DFT results

RuO4 adsorbed on chlorinated monoclinic HfO₂(-111) slab with a terminal Cl density of 2.3 nm⁻² and a bridging Cl density of 6.9 nm⁻² (lateral cell area: 1.31 nm²) was studied in optB88-vdW//r2SCAN+rVV10 (remark: not checked against measurements; includes the strain of a crowded layer), where its molecular adsorption energy, E(surface + molecule) − E(surface) − E(molecule) equals -0.39 eV.